First-principles data

SCAN gives CuCo<sub>2</sub>Hf<sub>4</sub> [R-3m, rhombohedral] (+2.4% uniaxial strain along [0001]) an average DOS within approximately ±0.2 eV of the Fermi level of 0.895 states/eV per atom. PBEsol predicts that InGa3BBi5 [R3m] (on the lattice of InGa3BSb5) has an average DOS within approximately ±0.2 eV of the Fermi level of 0.119 states/eV per atom. r²SCAN predicts that CdHg<sub>2</sub>Te<sub>3</sub> [P-3m1, trigonal] has an average DOS within approximately ±0.2 eV of the Fermi level of 0.527 states/eV per atom. revTPSS gives PdPtSi2 [P4mm] (+1% uniaxial strain along [100]) an average DOS within approximately ±0.2 eV of the Fermi level of 0.207 states/eV per atom and a mean Fermi velocity ⟨v<sub>F</sub>⟩ of 6.925 10⁵ m/s. MS0 predicts that GaZnCd<sub>4</sub>N<sub>2</sub> [P-6m2, hexagonal] (on the lattice of Co4ZnGaN2) has an average DOS within approximately ±0.2 eV of the Fermi level of 0.381 states/eV per atom. r²SCAN gives Ta6FeP2 [P-62m] an average DOS within approximately ±0.2 eV of the Fermi level of 0.658 states/eV per atom. HSE06 predicts that Al<sub>6</sub>Cu<sub>3</sub>Pt [P3m1, trigonal] has an average DOS within approximately ±0.2 eV of the Fermi level of 0.218 states/eV per atom. HSE06 gives AlCd<sub>3</sub>Pt<sub>4</sub> [I4/mmm, tetragonal] (on the lattice of Pt4Zn3Al) an average DOS within approximately ±0.2 eV of the Fermi level of 0.181 states/eV per atom, a Hill shear modulus of 104.2 GPa, a Hill-averaged Young's modulus of 282.1 GPa, an elastic stiffness c11 of 423.6 GPa, an elastic stiffness c12 of 253.3 GPa and an elastic stiffness c13 of 283.9 GPa. OFR2 gives AlW<sub>6</sub>Mo [P4/mmm, tetragonal] an average DOS within approximately ±0.2 eV of the Fermi level of 0.587 states/eV per atom. PBEsol+SOC predicts that Hf<sub>2</sub>SiGe [Fm-3m, cubic] (at 12 GPa) has an average DOS within approximately ±0.2 eV of the Fermi level of 1.039 states/eV per atom and a mean Fermi velocity ⟨v<sub>F</sub>⟩ of 3.489 10⁵ m/s. r²SCAN gives La2NiIn4Ge2 [I4/mmm] an average DOS within approximately ±0.2 eV of the Fermi level of 0.380 states/eV per atom. LDA predicts that ZnPd<sub>3</sub> [Cmmm, orthorhombic] has an average DOS within approximately ±0.2 eV of the Fermi level of 0.841 states/eV per atom and a mean Fermi velocity ⟨v<sub>F</sub>⟩ of 3.871 10⁵ m/s.